Computed values

| crystal | symmetry | case | theory | remark | result | lab value |
|---|---|---|---|---|---|---|
| AlB7P8 | Pmm2 | at 4 GPa | DFT (r2SCAN) | doubtful: the gap is so narrow that the bands may be crossed or inverted | calculated band gap 0.1 eV | - |
| ideal beta-cristobalite germanium(IV) oxide | - | -1% biaxial strain in the (110) plane | PET-OMat-S (machine-learned potential) | - | elastic strain energy 2.171 meV per atom; mean in-plane normal stress in the tension-positive convention -1.649 GPa | - |
| NaGaO₂ (sodium metagallate) | P3m1, no. 156 | - | DFT (LDA) | - | ρ_calc 4.090 g/cm³; average nearest-neighbor distance ⟨dNN⟩ 1.876 Å; lattice constant a 3.170 Å; c-axis lattice parameter 5.817 Å; mean distance between the sodium site and the 4 closest atoms 2.160 Å | NaGaO2 (β-NaFeO2 type, Pna21): density 3.91 g/cm³ |
| ordered Ge₁.₅Si₁.₅N₄ | Cc, no. 9 | - | MACE-MPA-0 (machine-learned potential) | - | Voigt–Reuss–Hill shear modulus 103.2 GPa; Young's modulus (Voigt–Reuss–Hill average) 260.3 GPa; Poisson's ratio (Hill) 0.261; Vickers hardness (empirical model) 15.58 GPa; longitudinal sound velocity vl (polycrystalline) 8.703 km/s; transverse wave speed cT in a polycrystalline solid 4.949 km/s | - |
| Sb₂Te₃ (diantimony tritelluride) | R3̄m, no. 166 | +3% biaxial strain in the (0001) plane, other dimensions held | PBE+D3(BJ) | - | average nearest-neighbor distance ⟨dNN⟩ 3.075 Å; min. Sb–1NN distance 3.044 Å; distance from Sb to its farthest first-shell neighbor 3.196 Å | - |
| BaBiO₂Cl | Cmcm, no. 63 | -1% biaxial strain in the (001) plane | PBE+D4 | - | reciprocal of the direction-averaged inverse hole effective mass 2.381 m_0 | - |
| Bi₅SbSe₄Te₅ | P3m1, no. 156 | - | PBE+D3(BJ) | - | reciprocal of the direction-averaged inverse hole effective mass 0.126 m_0 | - |
| CoPt₂NiAl₄ | Amm2, no. 38 | - | PET-OMat-S (machine-learned potential) | without LO-TO splitting | ω_max(Γ) 362 cm-1 | - |